First-principles data

G0W0@r²SCAN, with the vacuum from r²SCAN gives ordered In₁.₅Al₀.₅O₃(213̄4) surface (R3̄) an EA (G0W0, most stable surface) of 3.79 eV and an IP (G0W0, most stable surface) of 7.60 eV.
r2SCAN meta-GGA gives RbFe₂P₂ (I4/mmm) a theoretical bandgap of 0.3 eV.
r2SCAN meta-GGA predicts that cubic zirconium vanadate (Pa3̄) has a V/N of 18 Å³/atom.
r2SCAN meta-GGA gives Sc₄Pd₃In(211) surface (Im3̄m) a specific surface energy of 1.2 J/m2.
HSE06 hybrid DFT gives double perovskite Ba₂CaTeO₆ a theoretical minimum direct band gap of 5.22 eV and a theoretical E_gap with SO coupling of 5.22 eV.
r²SCANh gives PbMg₄₀Zn₇N₃₂ (Imm2) a theoretical bandgap of 1.1 eV.
r²SCANh gives Zn₁₆Ta₇NbN₂₄ (Pm) a V/N of 13 Å³/atom.
HSE06 hybrid DFT predicts that Tl2CdGeTe4 (I-42m) has a theoretical bandgap of 1.0 eV.
r²SCAN+rVV10 gives Rb₂CdSiTe₄ (I4̄2m) a bulk modulus of 21 GPa.
r2SCAN meta-GGA gives the (01-15) surface of ZrNb2C2 (R-3m) an E_vac − EF of 4.0 eV.
r²SCAN+rVV10 gives Ba₉In₃O₂ (P3̄m1) an elongation of the Wulff shape of 1.12, a flatness of the equilibrium crystal habit of 1, a Wulff area fraction of the main facet family of 34 %, a Wulff-shape surface energy Σγ_hkl A_hkl/ΣA_hkl of 0.51 J/m2, a formation energy E_f of 5 nm NPs of -0.954 eV per atom and an equilibrium morphology sphericity of 0.96.
a fit to the RPA's screening (on r²SCAN's bands) gives RbScHBP2O9 (P-1) a range-separation parameter of 1.40 Å⁻¹.
r2SCAN meta-GGA predicts that the (0001) surface of Al2CS (P-3m1) has a specific surface energy of 0.0 J/m2.
r2SCAN meta-GGA predicts that Sc₃SbS(010) surface (C2/c) has an E_vac − EF of 3.8 eV.
HSE06 hybrid DFT predicts that Mg₂HgCdSe₄ (I4̄2m) has a magnetic moment per atom of 0.0 μB per atom.
r2SCAN meta-GGA predicts that the (012) surface of YScMn3FeGe4 (Pmm2) has a specific surface energy of 1.3 J/m2.
r2SCAN meta-GGA predicts that CaIrGe₂(105) surface (Immm) has an E_vac − EF of 3.4 eV.
BEEF-vdW, on RPBE's structures gives diiron arsenide(001) surface (P4/nmm) a H adsorption energy (BEEF-vdW) of 0.35 eV, an O adsorption energy (BEEF-vdW) of 1.03 eV and a BEEF-vdW adsorption energy of H relative to that of O of -0.68 eV.
r2SCAN meta-GGA gives Hf₂BN (Cmcm) an elongation of the Wulff shape of 1.01, a flatness of the equilibrium crystal habit of 1.178, a Wulff area fraction of the main facet family of 53 %, a Wulff-shape surface energy Σγ_hkl A_hkl/ΣA_hkl of 2.04 J/m2, a formation energy E_f of 5 nm NPs of -1.128 eV per atom and an equilibrium morphology sphericity of 0.87.
r2SCAN meta-GGA gives Nb4Rh4P4H (Pm) (no spin) a V/N of 13 Å³/atom.
r²SCAN+rVV10 predicts that cubic perovskite RbPaO₃(210) surface has a specific surface energy of 1.3 J/m2.
r2SCAN meta-GGA predicts that Fe₃Co₂Al₃ (R3m) has a maximum local magnetic moment of 2.89 μB, a saturation magnetic polarisation Js of 0.00 T, a magnitude of the spin polarization at the Fermi level of 0.00 % and an energetic preference for ferromagnetism over the lowest-lying alternative ordering of -28 meV per magnetic atom.
G0W0@r²SCAN predicts that Sc2O2S (P63/mmc) has a theoretical minimum direct band gap (G0W0+SOC) of 4.34 eV and a theoretical offset of the smallest direct gap above the band gap in G0W0 with SOC of 0.46 eV.
r2SCAN meta-GGA predicts that NbPd₁₅Se₃₂ (P1) has a mass per unit volume of 6.96 g cm⁻³, an energy above the convex hull of competing phases of 57 meV atom⁻¹, an atomisation energy per atom of 3.42 eV per atom and a density of states at the Fermi energy of 0.20 per eV per atom.